DFT results

When an O vacancy with added H and OH near the interface of SiO2 on the polar faces of 4H-SiC (0.9 Å into the amorphous SiO2 from interface 1, the Si face, (0001), of 4H-SiC against SiO2) is calculated with HSE06 (remark: one site in one model; shallow levels aren't counted; a lower structure may be missing), the most stable defect charge state at the valence-band edge of 4H-SiC is 2 e and the stable charge state for E_F at the 4H-SiC conduction band minimum is 0.00 e.